{"compound": "clean amorphous Al₂O₃", "system": "surface Al atom (bonded to 3 O, and to Cl of the adsorbate; 0.2 Å below the adsorbate-free surface's top heavy atom) beside reacted ZrCl4 (split into Cl3Zr (on Al and O) and Cl (on Al)), 0.90 nm⁻² coverage", "method": "HSE06 ΔSCF on r2SCAN+rVV10 geometries", "remark": "its lab check passed, but had no case like this; one small patch, and a learned potential made the glass; its calibration, in a metal, may not carry over; other products may be lower", "E_B(Al 2p3/2) (adsorbate-free surface E_vac = 0, calibrated to one experimental line) [eV]": 80.50}
{"compound": "clean Al(111)", "system": "surface Al atom (bonded to 8 Al, and to F of the adsorbate; 0.4 Å above the adsorbate-free surface's top heavy atom) beside reacted NF3 (split into N (on Al) and 3 × F (on Al)), 0.91 nm⁻² coverage", "method": "r2SCAN ΔSCF on r2SCAN+rVV10 geometries", "remark": "its lab check passed, but had no case like this; other products may be lower", "Al 2p3/2 BE (vs. E_F, one-point calibration to experiment) [eV]": 73.18, "Al 2p3/2 binding energy shift relative to the substrate peak [eV]": 0.53, "initial-state contribution to the Al 2p3/2 core-level shift relative to the substrate peak [eV]": 0.48, "Al 2p3/2 XPS shift due to final-state effects, measured from the substrate's own peak [eV]": 0.05}